According to r2SCAN+rVV10, the (110) surface plane of LiOH·H2O (C2221) has a surface energy of 0.39 J/m2.
According to r2SCAN+rVV10, BaHo2Te4 (Pnma) (remark: 4f moments left out) has a net moment of 0.00 μB/atom.
According to r2SCAN+rVV10, Co2GeSe (Pmn21) has an energy of formation of -0.10 eV/atom.
At the r²SCAN level, Fe2Te3O9 (Pnma) shows an energy of formation of -1.27 eV/atom.